First-principles data

| formula | system | functional | remark | H binding energy, E$_F$ at the bottom of the Al$_{0.25}$Ga$_{0.75}$N conduction band, reference interstitial H 4.8 Å into amorphous Al$_2$O$_3$, positive when bound [eV] |
|---|---|---|---|---|
| H-decorated V_O near the interface between Al$_2$O$_3$ and Al$_{0.25}$Ga$_{0.75}$N(0001) | 0.8 Å into the amorphous Al2O3 from interface 1, the Ga face, (0001), of Al0.25Ga0.75N against Al2O3 | HSE06 | one site in one model; not checked against measurements | -0.08 |